- TiN(100) with S in subsurface interstitial sites, S areal density 1.4 nm⁻², energetically preferred site between 2.15 and 4.3 Å deep: rev-vdW-DF2 (remark: this method missed its lab check on pure metals; a host atom moved far off its site; metastable, as a structure with a displaced host atom lies over 1 eV lower) absorption energy (S taken from gaseous H2S minus H2, negative if exothermic) 8.73 eV, energy relative to S on the surface 9.35 eV
- silicon interstitial in the subsurface region of Pt(111), Si coverage of 2.1 atoms/nm², most favorable site at most 2.15 Å beneath the surface: RPBE on rescaled rev-vdW-DF2 geometries (remark: the same calculation in rev-vdW-DF2 missed its lab check on pure metals; metastable, as a structure with a displaced host atom lies lower) absorption energy (Si taken from solid Si, negative if exothermic) -1.47 eV, energy relative to Si on the surface 0.05 eV
- subsurface interstitial B under the W(100) surface, 1.2 B atoms/nm², most stable site up to 2.15 Å deep: rev-vdW-DF2 (remark: this method missed its lab check on pure metals; a host atom moved far off its site) absorption energy (B taken from gaseous BH3 minus 3/2 H2, negative if exothermic) -0.76 eV, energy relative to B on the surface 1.72 eV
- interstitial C in the subsurface of ferromagnetic Co(0001), C coverage of 2.1 atoms/nm², most favorable site at most 2.15 Å beneath the surface: RPBE on rescaled rev-vdW-DF2 geometries (remark: the same calculation in rev-vdW-DF2 missed its lab check on pure metals) absorption energy (C taken from gaseous CH4 minus 2 H2, negative if exothermic) 2.37 eV, energy relative to C on the surface 0.10 eV
- interstitial N in the subsurface of ferromagnetic Ni(111), N areal density 2.1 nm⁻², energetically preferred site between 2.15 and 4.3 Å deep: RPBE on rescaled rev-vdW-DF2 geometries (remark: the same calculation in rev-vdW-DF2 missed its lab check on pure metals) absorption energy (N taken from gaseous NH3 minus 3/2 H2, negative if exothermic) 2.03 eV, energy relative to N on the surface 1.08 eV
- B in a subsurface interstitial site of stepped Ir(211), B coverage of 1.4 atoms/nm², most favorable site at most 2.15 Å beneath the surface: r²SCAN+rVV10 on rescaled rev-vdW-DF2 geometries (remark: the same calculation in rev-vdW-DF2 missed its lab check on pure metals) absorption energy (B taken from gaseous BH3 minus 3/2 H2, negative if exothermic) -1.01 eV, energy relative to B on the surface 1.27 eV
- subsurface interstitial F under the Si/Ti-terminated C54-TiSi$_2$(131) surface, axes a < b < c, 1.4 F atoms/nm², most stable site at most 2.15 Å below the surface: RPBE on rescaled rev-vdW-DF2 geometries (remark: the same calculation in rev-vdW-DF2 missed its lab check on pure metals; a host atom moved far off its site; metastable, as a structure with a displaced host atom lies lower) absorption energy (F taken from gaseous HF minus ½ H2, negative if exothermic) 1.47 eV, energy relative to F on the surface 3.30 eV
- interstitial S in the subsurface region of the Ni-terminated δ-Ni$_2$Si (100) surface, with b < a < c, S loading of 1.9 atoms/nm², energetically preferred site 2.15 to 4.3 Å deep: BEEF-vdW on rescaled rev-vdW-DF2 geometries (remark: the same calculation in rev-vdW-DF2 missed its lab check on pure metals; the clean slab may be magnetic; a host atom moved far off its site; metastable, as a structure with a displaced host atom lies over 1 eV lower) absorption energy (S taken from gaseous H2S minus H2, negative if exothermic) 4.10 eV
- F absorbed interstitially just beneath the Ti$_5$Si$_3$(0001) surface with Si/Ti termination, F areal density 2.1 nm⁻², energetically preferred site between 2.15 and 4.3 Å deep: BEEF-vdW on rescaled rev-vdW-DF2 geometries (remark: the same calculation in rev-vdW-DF2 missed its lab check on pure metals) absorption energy (F taken from gaseous HF minus ½ H2, negative if exothermic) -1.27 eV
- fluorine interstitial in the subsurface region of Ru(10$\bar{1}$0), F areal density 1.4 nm⁻², energetically preferred site between 2.15 and 4.3 Å deep: BEEF-vdW on rescaled rev-vdW-DF2 geometries (remark: the same calculation in rev-vdW-DF2 missed its lab check on pure metals) absorption energy (F taken from gaseous HF minus ½ H2, negative if exothermic) 5.79 eV, energy relative to F on the surface 6.42 eV
- subsurface interstitial B under the N-terminated ε-TaN(10-11) surface, 1.2 B atoms/nm², most stable site 2.15 to 4.3 Å deep: BEEF-vdW on rescaled rev-vdW-DF2 geometries (remark: the same calculation in rev-vdW-DF2 missed its lab check on pure metals) absorption energy (B taken from gaseous BH3 minus 3/2 H2, negative if exothermic) 3.19 eV, energy relative to B on the surface 3.35 eV
- B absorbed interstitially just beneath the CoSi$_2$(110) surface with Co/Si termination, B areal density 1.2 nm⁻², energetically preferred site between 2.15 and 4.3 Å deep: r²SCAN+rVV10 on rescaled rev-vdW-DF2 geometries (remark: the same calculation in rev-vdW-DF2 missed its lab check on pure metals) absorption energy (B taken from gaseous BH3 minus 3/2 H2, negative if exothermic) 0.72 eV, energy relative to B on the surface 1.02 eV
- chlorine interstitial in the subsurface region of Ta(110), Cl coverage of 1.6 atoms/nm², most favorable site at most 2.15 Å beneath the surface: BEEF-vdW on rescaled rev-vdW-DF2 geometries (remark: the same calculation in rev-vdW-DF2 missed its lab check on pure metals; a host atom moved far off its site) absorption energy (Cl taken from gaseous HCl minus ½ H2, negative if exothermic) 2.82 eV, energy relative to Cl on the surface 5.16 eV
- C absorbed interstitially just beneath the RuAl(110) surface with Al/Ru termination, C areal density 1.3 nm⁻², energetically preferred site between 2.15 and 4.3 Å deep: RPBE on rescaled rev-vdW-DF2 geometries (remark: the same calculation in rev-vdW-DF2 missed its lab check on pure metals) absorption energy (C taken from gaseous CH4 minus 2 H2, negative if exothermic) 2.54 eV, energy relative to C on the surface 1.03 eV
- subsurface interstitial H under the Mo(111) surface, 1.9 H atoms/nm², most stable site up to 2.15 Å deep: r²SCAN+rVV10 on rescaled rev-vdW-DF2 geometries (remark: the same calculation in rev-vdW-DF2 missed its lab check on pure metals) absorption energy (H taken from gaseous ½ H2, negative if exothermic) 0.45 eV, energy relative to H on the surface 1.15 eV
- B absorbed interstitially just beneath the NiSi(010) surface with Ni/Si termination, with b < a < c, B loading of 1.7 atoms/nm², energetically preferred site 2.15 to 4.3 Å deep: r²SCAN+rVV10 on rescaled rev-vdW-DF2 geometries (remark: the same calculation in rev-vdW-DF2 missed its lab check on pure metals) absorption energy (B taken from gaseous BH3 minus 3/2 H2, negative if exothermic) 0.79 eV, energy relative to B on the surface 1.26 eV
- subsurface interstitial Cl under the Al-terminated NiAl(100) surface, 1.5 Cl atoms/nm², most stable site 2.15 to 4.3 Å deep: RPBE on rescaled rev-vdW-DF2 geometries (remark: the same calculation in rev-vdW-DF2 missed its lab check on pure metals; the clean slab may be magnetic; a host atom moved far off its site; metastable, as a structure with a displaced host atom lies over 1 eV lower) absorption energy (Cl taken from gaseous HCl minus ½ H2, negative if exothermic) 5.62 eV